underdense amorphous InGaZnO4 of density 5.53 g/cm³, Zn atom (bonded to 4 O at 1.92 to 1.98 Å), quenched structure 2, no defects | DFT-r2SCAN (remark: such values missed their lab check; a learned potential made the glass) | zinc-67 quadrupolar coupling C_Q -5.3 MHz | EFG tensor asymmetry 0.37
amorphous In-Ga-Zn-O (In:Ga:Zn = 1:3:6), Zn atom (bonded to 4 O; 3.86 Å from the defect) at an O vacancy (charge +2; the missing O was bonded to 4 Zn; nearest metals Zn at 2.2 Å, Zn at 2.3 Å, Zn at 2.5 Å, Zn at 2.6 Å and Zn at 2.7 Å) | LAK on r2SCAN geometries (remark: such values missed their lab check; a learned potential made the glass) | zinc-67 quadrupolar coupling C_Q 26.7 MHz
amorphous In-Ga-Zn oxide (In:Ga:Zn = 1:1:4), Zn atom (bonded to 4 O at 1.92 to 2.03 Å), defect-free, quenched sample 3 | r2SCAN with semicore states (remark: such values missed their lab check; a learned potential made the glass) | zinc-67 quadrupolar coupling C_Q -18.4 MHz
amorphous In-Ga-Zn-O (In:Ga:Zn = 5:1:3), Zn atom (bonded to 4 O at 1.94 to 2.10 Å), quenched structure 2, no defects | HSE06 on r2SCAN geometries (remark: such values missed their lab check; a learned potential made the glass) | zinc-67 quadrupolar coupling C_Q 14.8 MHz